Calculated properties

DFT-LDA run on ZnCd4S3Se2 in No. 44 finished: bulk modulus K = 64 GPa
SCAN run on AlGa2PAs2 in No. 156, (11-20) surface, slab thickness = 6.0 Å (remark: doubtful: it includes the strain energy of another functional's geometry) finished: surface energy γ = 0.9 J/m²
DFT (PBE) run on SnSiO4 in No. 3, vanadium atom occupying a tin lattice site (site 2 of 2), on 1 of 6 sublattice sites finished: lattice parameter a = 5.842 Å, b-axis lattice constant = 5.193 Å, c = 9.360 Å, ⟨d_NN⟩ (dopant site, 4-fold coordination) = 1.768 Å, volume change per atom = -0.534 %
PET-OMAD-S (machine-learned potential) run on CuLiBr2 in No. 31, (100) surface, slab thickness = 8.0 Å finished: surface energy γ = 0.1 J/m²
HSE06@PBE run on Al2In3P2As3 in No. 8, (010) surface, slab thickness = 6.2 Å finished: ionization energy = 5.7 eV
PET-OMat-S (machine-learned potential) run on NiZrHfP in No. 11, (010) surface, slab thickness = 3.6 Å finished: surface energy γ = 2.0 J/m²
DFT (PBE) run on rutile germanium dioxide in No. 136, (001) surface, slab thickness = 4.3 Å finished: ionization energy = 6.8 eV
DFT (PBE) run on In5PAs2Sb2 in No. 160, (11-20) surface, slab thickness = 4.5 Å finished: average nearest-neighbor distance ⟨d_NN⟩ = 2.655 Å, slab thickness between the outermost nuclei = 3.229 Å, shortest interatomic contact = 2.518 Å